Calculated properties

## gas-phase reaction GeCl3(NMe2) → GeHCl3 + MeN=CH2
PBE0-D3(BJ) results
magnitude of the imaginary frequency at the transition state: 986 cm⁻¹
C-H distance of the breaking bond at the TS: 1.776 Å
Ge-N distance of the breaking bond at the TS: 1.933 Å
r‡(Ge···H), forming: 1.737 Å

## the gas-phase reaction Co(MeCp)(cod) + NH3 → Co(NH2)(cod) + MeCpH, cod: 1,5-cyclooctadiene
PBE0-D3(BJ) results
magnitude of the imaginary frequency at the transition state: 578 cm⁻¹
N-H distance of the breaking bond at the TS: 1.628 Å
Co-C distance of the breaking bond at the TS: 3.401 Å
r‡(C···H), forming: 1.213 Å
r‡(Co···N), forming: 1.880 Å

## gas-phase reaction VF4 + H2O → VF3(OH) + HF
PBE0-D3(BJ) results
magnitude of the imaginary frequency at the transition state: 806 cm⁻¹
O-H distance of the breaking bond at the TS: 1.167 Å
V-F distance of the breaking bond at the TS: 2.028 Å
r‡(F···H), forming: 1.188 Å
r‡(V···O), forming: 1.900 Å

## gas-phase reaction Ir(thd)(cod) + H2 → IrH(cod) + Hthd, cod: 1,5-cyclooctadiene, thd: 2,2,6,6-tetramethyl-3,5-heptanedionato
ωB97M-V results
magnitude of the imaginary frequency at the transition state: 707 cm⁻¹
TS H-H distance (bond cleaved): 0.945 Å
Ir-O distance of the breaking bond at the TS: 3.053 Å
r‡(O···H), forming: 1.398 Å
r‡(Ir···H), forming: 1.708 Å

## gas-phase reaction W(NtBu)2(NMe2)2 + SiH4 → W(NtBu)2H(NMe2) + SiH3(NMe2)
PBE0-D3(BJ) results
magnitude of the imaginary frequency at the transition state: 204 cm⁻¹
Si-H distance of the breaking bond at the TS: 1.676 Å
W-N distance of the breaking bond at the TS: 2.208 Å
r‡(W···H), forming: 1.903 Å
r‡(N···Si), forming: 1.924 Å

## the gas-phase reaction Ge(NMe2)4 + H2S → Ge(NMe2)3(SH) + HNMe2
PBE0-D3(BJ) results
magnitude of the imaginary frequency at the transition state: 66 cm⁻¹
S-H distance of the breaking bond at the TS: 2.116 Å
Ge-N distance of the breaking bond at the TS: 2.096 Å
r‡(N···H), forming: 1.042 Å
r‡(Ge···S), forming: 2.822 Å

## the gas-phase reaction GeH4 + H2S → GeH3(SH) + H2
PBE0-D3(BJ) results
magnitude of the imaginary frequency at the transition state: 1432 cm⁻¹
S-H distance of the breaking bond at the TS: 1.710 Å
Ge-H distance of the breaking bond at the TS: 1.839 Å
transition-state H-H bond length (bond being formed): 0.966 Å
r‡(Ge···S), forming: 2.662 Å

## gas-phase reaction TiCp2Me2 + H2 → TiCpHMe2 + CpH
PBE0-D3(BJ) results
magnitude of the imaginary frequency at the transition state: 749 cm⁻¹
TS H-H distance (bond cleaved): 1.087 Å
Ti-C distance of the breaking bond at the TS: 2.517 Å
r‡(C···H), forming: 1.355 Å
r‡(Ti···H), forming: 1.769 Å

## the gas-phase reaction Te(NEt2)2 + H2O → Te(NEt2)(OH) + HNEt2
PBE0-D3(BJ) results
magnitude of the imaginary frequency at the transition state: 590 cm⁻¹
O-H distance of the breaking bond at the TS: 1.363 Å
Te-N distance of the breaking bond at the TS: 2.183 Å
r‡(N···H), forming: 1.156 Å
r‡(Te···O), forming: 2.418 Å

## gas-phase reaction BiH2(NEtMe) → BiH3 + MeN=CHMe
PBE0-D3(BJ) results
magnitude of the imaginary frequency at the transition state: 1288 cm⁻¹
C-H distance of the breaking bond at the TS: 1.397 Å
Bi-N distance of the breaking bond at the TS: 2.485 Å
r‡(Bi···H), forming: 2.015 Å

## gas-phase reaction WF4 + SiH4 → WHF3 + SiH3F
PBE0-D3(BJ) results
magnitude of the imaginary frequency at the transition state: 128 cm⁻¹
Si-H distance of the breaking bond at the TS: 1.726 Å
W-F distance of the breaking bond at the TS: 2.081 Å
r‡(W···H), forming: 1.759 Å
r‡(F···Si), forming: 1.856 Å

## the gas-phase reaction GaEt3 → GaHEt2 + C2H4
PBE0-D3(BJ) results
magnitude of the imaginary frequency at the transition state: 720 cm⁻¹
C-H distance of the breaking bond at the TS: 1.704 Å
Ga-C distance of the breaking bond at the TS: 2.174 Å
r‡(Ga···H), forming: 1.677 Å